Calculated properties

AgYS$_2$ (P2/m) was studied in DFT-r2SCAN, where its average distance d$_{avg}$ from Ag to the 5 nearest atoms equals 2.713 angstrom.